Calculated properties

Within RPBE + defect scattering theory, a vacancy–C defect pair (v_{Al}–C_{i}) in Al3Zr4 [P6/mmm, no. 191] (in a hole beside the vacant site) (remark: not checked against measurements) is found to have a direction-averaged residual resistivity per atomic percent in the dilute limit of 54.1 μΩ cm per at.%.

A single additional P atom in CoSi [P213, no. 198] (having replaced one Si by kick-out, that Si pushed off its site) was studied in r2SCAN + defect scattering theory (remark: not checked against measurements; only the initial slope, as a whole at.% may add far less; may not be converged with the cell's size; less reliable, as a host atom has left its site), where its residual resistivity increase per at.% of defects, dilute limit equals 3040 μΩ cm per at.%.